Simulation summary

With transition-state theory on rev-vdW-DF2//r2SCAN+rVV10, we obtain for the reaction Hf(NMe2)4 → C8H23HfN4* + H* (by C-H scission; Hf(NMe2)4 = tetrakis(dimethylamido)hafnium) at a full inhibitor layer of 2,2,6,6-tetramethyl-3,5-heptanedione (enol) (bound by Hthd → C11H19O2* + ½ H2; 1.3 per nm²) on clean W(110) surface (1.48 nm² supercell, gas pressure 10 Pa) (remark: not checked against measurements; with estimated vibrations) an activation energy of the reaction from the adsorbed state, from the local Arrhenius slope at 250 °C of 0.86 eV, a log10 k_fwd (k_fwd in s⁻¹, adsorbed reactant) at 250 °C of 0.2 and a log10 of the probability of reaction per gas-surface collision at 250 °C of -13.1.
With transition-state theory on optB88-vdW//r2SCAN+rVV10, we obtain for the reaction [C2H2N3]* + MoO2Cl2 → Cl* + [C2H2N3]MoO2Cl* at a full inhibitor layer of 1,2,4-triazole (bound by triazole → C2H2N3* + ½ H2; 5.6 per nm²), less one molecule per cell, on clean TiN (100) facet (1.78 nm² supercell, gas pressure 10 Pa) (remark: not checked against measurements; with estimated vibrations) an activation energy of the reaction from the adsorbed state, from the local Arrhenius slope at 400 °C of 1.17 eV, a log10 k_fwd (k_fwd in s⁻¹, adsorbed reactant) at 400 °C of 4.5 and a log10 of the gross forward rate per site in s⁻¹ at 400 °C, not corrected for the reverse reaction of 1.2.
With transition-state theory on rev-vdW-DF2//r2SCAN+rVV10, we obtain for the reaction O-H* + Ru(EtCp)2 → O-Ru(EtCp)* + EtCpH (Ru(EtCp)2 = bis(ethylcyclopentadienyl)ruthenium) at a full inhibitor layer of 1,3-dimethylimidazol-2-ylidene (bound by IMe + H* → C5H9N2*; 0.7 per nm²) on SiOCH, modeled as methylated amorphous SiO₂ with 2.8 Si-CH₃ and 1.4 OH per nm² (1.45 nm² supercell, gas pressure 10 Pa) (remark: not checked against measurements; one patch of a glass that a learned potential made; the slab may have a lower form; with estimated vibrations) an activation energy of the reaction from the adsorbed state, from the local Arrhenius slope at 250 °C of 2.15 eV, a log10 k_fwd (k_fwd in s⁻¹, adsorbed reactant) at 250 °C of -7.5, a log10(k_rev/s⁻¹) at 250 °C of 6.4, an Arrhenius activation energy for product desorption into the gas phase at 250 °C of 1.36 eV, a log10(k_des/s⁻¹) of the gaseous product at 250 °C of 6.1 and a log10 of the probability of reaction per gas-surface collision at 250 °C of -19.2.
With transition-state theory on r2SCAN+rVV10, we obtain for the reaction O-H* + Hf(NEtMe)4 → O-Hf(NEtMe)3* + HNEtMe (Hf(NEtMe)4 = tetrakis(ethylmethylamido)hafnium) on wurtzite CoO(0001) with 5.7 bridging OH per nm² (a model of native cobalt oxide) (1.40 nm² supercell, gas pressure 10 Pa) (remark: this method missed its lab check on sticking probabilities; includes a rearrangement of the surface) an activation energy of the reaction from the adsorbed state, from the local Arrhenius slope at 250 °C of 0.15 eV, a log10(ν / s⁻¹) of the reaction out of the adsorbed state at 250 °C of 13.6 and a log10 k_fwd (k_fwd in s⁻¹, adsorbed reactant) at 250 °C of 12.1.
With transition-state theory on rev-vdW-DF2//r2SCAN+rVV10, we obtain for the reaction N-H* + Ru(EtCp)2 → N-Ru(EtCp)* + EtCpH (Ru(EtCp)2 = bis(ethylcyclopentadienyl)ruthenium) at a full inhibitor layer of acetylacetone (enol) (bound by Hacac + NH2* → C5H7O2* + NH3; 3.4 per nm²), less one molecule per cell, on amorphous Si₃N₄ with 4.3×10¹⁴ cm⁻² NH₂ and 4.3×10¹⁴ cm⁻² NH (1.16 nm² supercell, gas pressure 10 Pa) (remark: not checked against measurements; its edge-sharing tetrahedra may be unusually reactive; one patch of a glass that a learned potential made; the slab has a lower form; with estimated vibrations) an activation energy of the reaction from the adsorbed state, from the local Arrhenius slope at 250 °C of 3.24 eV, a log10 k_fwd (k_fwd in s⁻¹, adsorbed reactant) at 250 °C of -18.3, a log10(k_rev/s⁻¹) at 250 °C of 7.6 and a log10 of the probability of reaction per gas-surface collision at 250 °C of -30.3.
With transition-state theory on r2SCAN+rVV10, we obtain for the reaction Ru(tmm)(CO)3 → Ru(tmm)(CO)2* + CO (Ru(tmm)(CO)3 = tricarbonyl(trimethylenemethane)ruthenium) at a full inhibitor layer of bis(dimethylamino)dimethylsilane (bound by SiMe2(NMe2)2 + H* → SiC4H12N* + C2H7N; 1.8 per nm²), less one molecule per cell, on OH-terminated amorphous Al₂O₃ (7.2 OH nm⁻²) (1.11 nm² supercell, gas pressure 10 Pa) (remark: not checked against measurements; an unconfirmed saddle; one patch of a glass that a learned potential made; the slab has a lower form; with estimated vibrations) an activation energy of the reaction from the adsorbed state, from the local Arrhenius slope at 250 °C of 1.63 eV, a log10(ν / s⁻¹) of the reaction out of the adsorbed state at 250 °C of 13.4, a log10 k_fwd (k_fwd in s⁻¹, adsorbed reactant) at 250 °C of -2.3, a log10(k_rev/s⁻¹) at 250 °C of 5.5 and a log10 of the probability of reaction per gas-surface collision at 250 °C of -13.2.
Calculations on the reaction O-H* + Ru(cymene)(chd) → O-Ru(chd)(cymene·H)* (Ru(cymene)(chd) = (1,3-cyclohexadiene)(p-cymene)ruthenium) on amorphous WO3 with 4.1 OH per nm² (a model of tungsten's native oxide) (1.46 nm² cell, gas at 10 Pa) with transition-state theory on optB88-vdW//r2SCAN+rVV10 (remark: r2SCAN+rVV10 missed its lab check on sticking probabilities; a lower path may exist; an electron probably moves on adsorption; one patch of a glass that a learned potential made; the adsorbed molecule is an ion) yield an activation energy of the reaction from the adsorbed state, from the local Arrhenius slope at 250 °C of 1.73 eV, a log10 k_fwd (k_fwd in s⁻¹, adsorbed reactant) at 250 °C of -3.1 and a log10 of the gross forward rate per site in s⁻¹ at 250 °C, not corrected for the reverse reaction of -4.7.
With transition-state theory on r2SCAN+rVV10, we obtain for the reaction OH* + aniline → NHPh* + H2O on GaN(0001) surface terminated by OH on three quarters of the top Ga and by H₂O on the remaining quarter (1.05 nm² supercell, gas pressure 10 Pa) (remark: this method missed its lab check on sticking probabilities; other bonds change too; the polar slab has an unscreened field; the slab has a lower form) an activation energy of the reaction from the adsorbed state, from the local Arrhenius slope at 250 °C of 0.99 eV, a log10(ν / s⁻¹) of the reaction out of the adsorbed state at 250 °C of 10.0, a log10 k_fwd (k_fwd in s⁻¹, adsorbed reactant) at 250 °C of 0.5, a log10(k_rev/s⁻¹) at 250 °C of 6.3 and a log10 of the probability of reaction per gas-surface collision at 250 °C of -10.8.
Calculations on the reaction MoOF4 → MoOF3* + F* at a full inhibitor layer of (dimethylamino)trimethylsilane (bound by SiMe3(NMe2) → SiC5H14N* + ½ H2; 2.0 per nm²) on clean Mo(110) surface (1.54 nm² supercell, gas pressure 10 Pa) with transition-state theory on rev-vdW-DF2//r2SCAN+rVV10 (remark: not checked against measurements; the inhibitors move aside, over an unknown barrier; with estimated vibrations) yield an activation energy of the reaction from the adsorbed state, from the local Arrhenius slope at 400 °C of 0.10 eV, a log10 k_fwd (k_fwd in s⁻¹, adsorbed reactant) at 400 °C of 12.5, a log10(k_rev/s⁻¹) at 400 °C of 12.0 and a log10 of the gross forward rate per site in s⁻¹ at 400 °C, not corrected for the reverse reaction of 4.2.
With transition-state theory on optB88-vdW//r2SCAN+rVV10, we obtain for the reaction RuO4 → RuO4 (which only trades O with the surface, and is left with no bond to it) on amorphous MoO3 with 4.1 OH per nm² (a model of molybdenum's native oxide) (1.46 nm² cell, gas at 10 Pa) (remark: r2SCAN+rVV10 missed its lab check on sticking probabilities; an upper limit; from a constrained structure, not a true saddle; one patch of a glass that a learned potential made; with estimated vibrations) an activation energy of the reaction from the adsorbed state, from the local Arrhenius slope at 250 °C of 1.13 eV, a log10 k_fwd (k_fwd in s⁻¹, adsorbed reactant) at 250 °C of 2.3 and a log10 of the gross forward rate per site in s⁻¹ at 250 °C, not corrected for the reverse reaction of -4.9.
Calculations on the reaction Hf(NMe2)4 → C8H23HfN4* + H* (by C-H scission; Hf(NMe2)4 = tetrakis(dimethylamido)hafnium) at a full inhibitor layer of 1-hexyne (bound by BuCCH → C6H9* + ½ H2; 6.3 per nm²), less one molecule per cell, on clean Ru(0001) surface (1.57 nm² supercell, gas pressure 10 Pa) with transition-state theory on rev-vdW-DF2//r2SCAN+rVV10 (remark: not checked against measurements; from a constrained structure, not a true saddle; with estimated vibrations) yield an activation energy of the reaction from the adsorbed state, from the local Arrhenius slope at 250 °C of 4.14 eV, a log10 k_fwd (k_fwd in s⁻¹, adsorbed reactant) at 250 °C of -31.3 and a log10 of the probability of reaction per gas-surface collision at 250 °C of -46.5.
Calculations on the reaction Ru(EtCp)2 → C14H17Ru* + H* (by C-H scission; Ru(EtCp)2 = bis(ethylcyclopentadienyl)ruthenium) at a full inhibitor layer of ethanethiol (bound by EtSH → C2H5S* + ½ H2; 6.1 per nm²), less one molecule per cell, on clean Cu(111) surface (1.48 nm² supercell, gas pressure 10 Pa) with transition-state theory on rev-vdW-DF2//r2SCAN+rVV10 (remark: not checked against measurements; with estimated vibrations) yield an activation energy of the reaction from the adsorbed state, from the local Arrhenius slope at 250 °C of 1.48 eV, a log10 k_fwd (k_fwd in s⁻¹, adsorbed reactant) at 250 °C of -0.4, a log10(k_rev/s⁻¹) at 250 °C of 8.9 and a log10 of the probability of reaction per gas-surface collision at 250 °C of -13.2.